Calculated properties

B2GP-PLYP-D3(BJ)//ωB97X-D3(BJ) run on gas-phase dissociative electron attachment e⁻ + AlMe3(NHMe2) → AlMe2(NHMe2)⁻ + CH3 (remark: not checked against measurements) finished: thermochemical threshold energy at 0 K = 3.50 eV